DFT results

PW6B95-D3(BJ)//ωB97X-D3(BJ) gives the gas-phase abstraction NbBr5 + CH3 → NbBr4 + CH3Br (remark: the same calculation in ωB97M-V missed its lab check on transition metals' reaction enthalpies) an enthalpy change of the reaction at 298 K of -85.1 kJ/mol.